Calculations on CdBe3Te4 (space group P-4m2) (carriers: holes) with full matrix elements in PBEsol, on HSE06's bands yield a mobility of holes computed using the full matrix elements of 270 cm²/(V s).